DFT results

aluminum (Fm-3m), atomic carbon adsorbed on the (111) surface, ideal (332) stepped surface with 13.1 Å wide terraces and close-packed B steps bearing a triangular microfacet, C at the step every 8.5 Å, bound to 1 terrace Al, 1 Al of the step edge and 2 Al at the bottom of the step by PBEsol -> z − z(unrelaxed step edge) -1.36 Å, lateral offset from the unrelaxed step edge toward the lower terrace 1.49 Å, d_min(C-Al) 1.97 Å
tungsten (Im-3m), atomic nitrogen adsorbed on the (110) surface, step-site N bonded to 1 edge plus 2 terrace W neighbors, non-reconstructed (5 4 -1) slab, steps ∥ [1-11], 11.6 Å terraces, 8.2 Å of step per adsorbate by PBEsol -> z − z(unrelaxed step edge) 1.06 Å, lateral offset from the unrelaxed step edge toward the lower terrace -1.66 Å, d_min(N-W) 1.97 Å
molybdenum (Im-3m), atomic phosphorus adsorbed on the (110) surface, bulk-terminated stepped (5 4 -1) surface, step edge along [1-11], terrace width 11.5 Å, one P per 8.1 Å of step length, step site coordinated to 2 Mo at the foot of the step, 1 Mo on the terrace and 1 Mo at the step edge by PBEsol -> z − z(unrelaxed step edge) -0.38 Å, lateral offset from the unrelaxed step edge toward the lower terrace 2.33 Å, d_min(P-Mo) 2.46 Å
iridium (Fm-3m), solute element Sn at the (111)-oriented free surface, unreconstructed stepped (332) surface, 12.5 Å wide terraces, close-packed B steps with triangular microfacets, decorated with one Sn adatom every 8.1 Å along the edge by PBEsol -> z − z(unrelaxed step edge) 0.06 Å, lateral offset from the unrelaxed step edge toward the lower terrace 2.30 Å, d_min(Sn-Ir) 2.74 Å
ruthenium metal (P63/mmc), solute element Co at the (0001)-oriented free surface, unreconstructed vicinal (01-19) surface with alternating A and B steps, mean terrace width 10.5 Å, Co substituting for an edge Ru atom of the close-packed B step (triangular microfacet), one Co per 8.1 Å of step length by PBEsol -> z − z(unrelaxed step edge) -0.19 Å, lateral offset from the unrelaxed step edge toward the lower terrace -0.14 Å, d_min(Co-Ru) 2.41 Å
cobalt (Fm-3m), solute element Sn at the (111)-oriented free surface, Sn dopant occupying a surface Co lattice site at the step foot, one dopant per 7.3 Å step length, non-reconstructed (332) vicinal slab, 11.3 Å terraces, close-packed B-step with a triangular microfacet by PBEsol -> z − z(unrelaxed step edge) -1.71 Å, lateral offset from the unrelaxed step edge toward the lower terrace 0.87 Å, d_min(Sn-Co) 2.50 Å
NiAl (Pm-3m), adsorbed atomic C on the (110) surface, unreconstructed, with the step along [1-11], on the vicinal (5 4 -1) surface with terraces 10.5 Å wide, one C per 9.9 Å of step, with C at the step, bonded to 1 Ni of the step's foot, 1 Ni of the terrace, 1 Al of the terrace and 1 Al of the step's foot by PBEsol -> z − z(unrelaxed step edge) -1.51 Å, lateral offset from the unrelaxed step edge toward the lower terrace 2.41 Å, d_min(C-Ni) 1.80 Å